Within GGA-PBEsol, the band of the O-H stretch of hydrogen-bonded OH bonded to Si (the higher in wavenumber of 2 such; one mode per cell) at the reacting site after the step O-H* + SiMe3(OEt) → O-SiMe2(OEt)* + CH4 on α-cristobalite SiO2(101) with a single-silanol density of 4.9 nm⁻² (1.6 nm² cell) (remark: such values missed their lab check in r2SCAN+rVV10; the product may have lower forms) is found to have a harmonic wavenumber of 3415 cm-1.